First-principles data

Si0.5Ge0.5(100), with OH on each dimer's Si and H on its Ge, on alternate sides of the row, band of the O-H stretch of OH bonded to Si (one mode per cell) at the reacting site after the step O-H* + Hf(NMe2)4 → O-Hf(NMe2)3* + HNMe2, 1.2 nm² cell by r²SCAN+rVV10 (remark: one random arrangement of the alloy; the product may have lower forms) -> mean length of the stretching bonds 0.962 Å, Cartesian force constant between the bond's two atoms (along the bond) 49.3 eV/Å²
monoclinic HfO2 [P21/c], W on Hf's site next to interstitial H, charge 0, spin 1/2, about C1 symmetry by r²SCAN on HSE06 geometries -> net spin on all the H atoms 0.00 electrons, net spin on all the Hf atoms 0.04 electrons, net spin on all the O atoms 0.20 electrons, net spin on all the W atoms 0.76 electrons
a bilayer of SnSSe (S-Sn-Se from the bottom) on ZrS2 in AbC AbC stacking, sites lettered from the bottom, anions in capitals, strained to a common lattice by rev-vdW-DF2 (remark: not checked against measurements) -> electrostatic potential step (vacuum above minus below) 259.2 mV, interlayer shear mode of rigid layers 19.7 cm-1, interlayer breathing mode of rigid layers 35.6 cm-1
wurtzite Al0.67Sc0.33N(0001) film sandwiched between two Mo(110) electrodes under short-circuit boundary conditions, 8 cation planes thick, ordered alloy with zigzag chains of the rarer cation, bcc Mo strained to fit the film, abrupt single-domain model, with Ru in place of the metal of the electrode's first plane at its top interface, at the bottom electrode by LDA on r²SCAN+rVV10 geometries (remark: the same calculation in r2SCAN+rVV10 missed its lab check; an electrode reconstructed; includes any change in the interface's bonding) -> change in the electron barrier on polarization switching (pointing away from the electrode minus toward it) -0.25 eV